DFT results

| formula | space group | case | functional | remark | result |
|---|---|---|---|---|---|
| bare monoclinic HfO2(-111) | - | ordered monolayer of the thiol C7H8S (R-SH → RS* + H*, R = benzyl, H* on a surface anion), 2.29 molecules per nm², 1 per cell | rev-vdW-DF2 | this kind of calculation missed its lab check | adlayer thickness from the outermost atom of the uncoated surface to that of the adsorbates, disregarding hydrogen 3.6 Å |
| rhombohedral Ag1 Mo6 S8 | No. 148 | r2SCAN-relaxed structure | r²SCAN | - | a-axis ρ₀λ figure of merit in the constant-mean-free-path approximation 37.7 ×10⁻¹⁶ Ω m²; resistivity–mean free path product for transport along c, constant-λ approximation 28.3 ×10⁻¹⁶ Ω m²; ratio λ/⟨σ⟩ of mean free path to direction-averaged conductivity (constant λ) 34.0 ×10⁻¹⁶ Ω m² |
| gaseous RuClBr2 | - | name: dibromochlororuthenium | ωB97M-V without VV10//ωB97X-D3(BJ) | not checked against measurements | electronic contribution to the mean static polarizability 15.3 Å^3 |
| gaseous BH2OC(CF3)(CHC(CF3)(O)) | - | 10 Pa in 100 Pa of N2 | unimolecular rate theory on PBE0-D3(BJ) | the same calculation in ωB97M-V missed its lab check on main-group rates; faster routes may be missing | log10 of the upper-bound overall first-order rate of one-step unimolecular decomposition in s⁻¹ at 100 °C -8.0; log10 of the upper-bound overall first-order rate of one-step unimolecular decomposition in s⁻¹ at 200 °C -2.9; log10 of the upper-bound overall first-order rate of one-step unimolecular decomposition in s⁻¹ at 300 °C 0.4; log10 of the upper-bound overall first-order rate of one-step unimolecular decomposition in s⁻¹ at 400 °C 2.8; temperature at which the upper bound on the total single-step unimolecular decomposition rate constant reaches 0.01 s⁻¹ 225 °C |
| fully strained (unrelaxed in-plane) epitaxial Os layer on Ag(100) | - | 3 ML thick | r2SCAN+rVV10 | - | work function 5.17 eV; shortest bond from the contact layer to a substrate Ag atom 2.87 Å; Bader atomic charge averaged over the first layer -0.06 e; top-layer spin magnetic moment per atom (Hirshfeld, absolute value) 0.87 μ_B; d-band center (ε_d) of the topmost layer relative to E_F -1.30 eV |
| bare copper(111) | - | bis(cyclopentadienyl)dimethylhafnium adsorbed, at a gas pressure of 10 Pa, in a 0.88 nm² simulation cell | transition-state theory on r2SCAN+rVV10 | - | common logarithm of the fraction of sites occupied by the intact molecule at equilibrium at 250 °C, disregarding reactions -4.9 |
| a-InGaZnO4 (low density, 5.24 g/cc) | - | 11 non-hydroxyl O atoms (those within 4 Å of the defect) at interstitial H (charge +1; as a hydroxyl; nearest metals Ga at 2.5 Å, Ga at 2.6 Å, Zn at 2.6 Å, In at 2.7 Å and Ga at 2.9 Å) | r²SCAN | not checked against measurements; a learned potential made the glass; without the cell's charged background, about 0.2 eV higher per unit of positive charge | average initial-state O 1s BE shift vs. the same atoms in the defect-free cell 0.17 eV |
| three-step thermal ALD of Ru on Ru(0001) (Ru(EtCp)2 → O2 → CH3OH) | - | doses: 10 Pa for 2 s then 100 Pa for 10 s then 100 Pa for 10 s, with 5 s purges | a mean-field microkinetic model on rev-vdW-DF2 (worse than guessing on published processes) | this model missed its lab check; the model has no sink for the precursor's carbon, so any that stays limits growth; self-limited growth | net Ru atom uptake per ALD cycle at 200 °C 0.26 atoms/nm²; net Ru atom uptake per ALD cycle at 300 °C 1.2 atoms/nm²; net Ru atom uptake per ALD cycle at 400 °C 0.80 atoms/nm² |
| gaseous SiEtF2⁺ | - | singlet, cation of: ethyldifluorosilicon | ωB97X-D3(BJ) | - | distance from central Si to ligand C 1.814 Å; distance from central Si to ligand F 1.542 Å; C-Si-F bond angle 123 deg; ∠F–Si–F 113 deg |
| gas-phase electron–HfCl3Br collision process yielding the HfCl3⁺ fragment ion, a neutral Br atom and 2 free electrons | - | - | CCSD(T)//ωB97X-D3(BJ) | not checked against measurements | thermodynamic threshold (T = 0 K) 12.31 eV |
| amorphous multicomponent oxide with In, Ga and Zn cations in a mole ratio of 3:1:2 | - | In atom (bonded to 5 O at 2.16 to 2.36 Å), quenched structure 2, no defects | LAK on r2SCAN geometries | such values missed their lab check, which had only other elements; a learned potential made the glass | C_Q(¹¹⁵In) 119 MHz |
| gas-phase dissociation Ni(EtCp)(OH) → Ni(OH) + EtCp | - | - | ωB97M-V//ωB97X-D3(BJ) | not checked against measurements | bond dissociation energy D_0 3.40 eV |
| a-HfSiO4 | - | - | r2SCAN+rVV10 | a learned potential made the glass | mass per unit volume 5.52 g cm⁻³ |
| 4H-carborundum | - | As_{Si}-V_{C} pair, 4H polytype, charge -1, on the C site with 4 Si at 1.89 Å and the Si site with 4 C at 1.89 to 1.90 Å, atom: C with 3 Si at 1.87 to 1.89 Å and 1 As at 1.99 Å, 2.0 Å from the defect | r2SCAN ΔSCF | such values missed their lab check | ΔE_B(C 1s) relative to the same site in the perfect lattice -0.02 eV; C 1s XPS chemical shift vs. the mean of all carbon sites in the defect-free crystal 0.01 eV; initial-state term of ΔE_B(C 1s) (defective minus perfect crystal, same site) 0.23 eV; final-state relaxation contribution to the C 1s BE shift from the perfect-lattice value at the same site -0.25 eV |
| OH-terminated amorphous SiO2 (4.1 OH nm⁻²) | - | reaction O-H* + BuCCH → O-(BuCCH·H)* (BuCCH = 1-hexyne), 1.45 nm² surface unit cell | optB88-vdW//r2SCAN+rVV10 | r2SCAN+rVV10 missed its lab check on barriers; one patch of a glass that a learned potential made; the slab has a lower form | ΔE‡ (from the adsorbed state) 1.45 eV; apparent activation energy relative to the separated reactants 0.31 eV |
| elemental silicon | - | interstitial vanadium, charge 0, spin 5/2, about Td symmetry, nucleus: V with 10 Si at 2.49 to 2.73 Å, part of the defect and with the most spin | HSE | the ground state is unsure | local spin population from Voronoi analysis 2.945 electrons; s-orbital spin population in the atom's PAW sphere 0.025 electrons; p-orbital spin population in the atom's PAW sphere 0.029 electrons; integrated d spin density inside the atomic PAW sphere 2.652 electrons |
| the reaction Ta(N(CH3)2)5(NH2)* → Ta(N(CH3)2)5(NH)* + H* on N-terminated ε-TaN(10-11) | - | - | optB88-vdW//rev-vdW-DF2 | this method puts whole depositions too far uphill | ΔE_r (each adsorbed species calculated separately) -1.34 eV |
| gallium mononitride | - | Fe_{i}, charge +2, spin 2, about Cs symmetry, nucleus: Fe with 3 N at 1.93 to 2.08 Å and 6 Ga at 2.31 to 2.60 Å, part of the defect and with the most spin | PBEsol on HSE06 geometries | - | local spin population from Voronoi analysis 3.121 electrons |
| reaction [ZrF(OH)(H2O)6]²⁺ ⇌ [ZrF(OH)2(H2O)4]⁺ + H2O + H⁺ in aqueous solution | - | - | ωB97M-V/SMD//B3LYP-D4 with no outer waters and a literature proton hydration energy | this method missed its lab check; the method's mean absolute error on like measurements is 4.1 log units | negative base-10 logarithm of the acid dissociation constant at 25 °C -3.1; Δ_rG° at 25 °C -17.7 kJ mol⁻¹ |
| hexagonal tungsten monocarbide | No. 187 | WC structure, sheared on the (0001) plane in the [1-100] direction, all other stresses zero | r²SCAN | - | normal strain ε_n across the shear plane at γ = 15.6% 0.8 %; normal strain ε_n across the shear plane at γ = 17.5% 1.0 %; normal strain ε_n across the shear plane at γ = 21% 1.2 % |
| RhCl(CO)2 adsorbed on Rh(111) with a precoverage of 7.9 CO nm⁻² | - | 1.01 nm² surface supercell | rev-vdW-DF2 | an adsorbed state may be short-lived | shortest adsorbate-surface Rh-Rh bond length 2.61 Å; minimum bond length from adsorbed-species carbon to surface rhodium 2.05 Å; minimum bond length from adsorbed-species chlorine to surface rhodium 2.38 Å; r_max(Rh–C), adsorbate-internal bonds 1.98 Å; r_max(C–O), adsorbate-internal bonds 1.17 Å; Rh–Cl bond distance in the adsorbate 2.42 Å |
| gas-phase dissociative electron attachment e⁻ + Mo(Me-amd)2 → Mo(Me-amd)⁻ + Me-amd | - | Me-amd: N,N'-dimethylacetamidinato | r2SCAN-D4//ωB97X-D3(BJ) | not checked against measurements; a ground state's spin is unsure | thermodynamic threshold (T = 0 K) 4.00 eV |
| bare NiAl(110) | - | reaction RuCp2 → C10H9Ru* + H* (by C-H scission; RuCp2 = bis(cyclopentadienyl)ruthenium), 0.92 nm² cell, gas at 10 Pa | transition-state theory on r2SCAN+rVV10 | this method missed its lab check on sticking probabilities | Arrhenius activation energy of the reaction from the adsorbed state at 250 °C 0.64 eV; log10(A / s⁻¹) for the reaction from the adsorbed state at 250 °C 12.6; log10 of the forward rate constant from the adsorbed state (s⁻¹) at 250 °C 6.5; log10(k_rev/s⁻¹) at 250 °C 6.1; log10 of the reaction probability per surface collision at 250 °C -4.2 |
| amorphous multicomponent oxide with In, Ga and Zn cations in a mole ratio of 4:2:3 | - | O atom (bonded to 2 In and 2 Zn at 1.96 to 2.21 Å), quenched structure 4, no defects | r2SCAN with semicore states | such values missed their lab check; a learned potential made the glass | oxygen-17 quadrupolar coupling C_Q 2.82 MHz |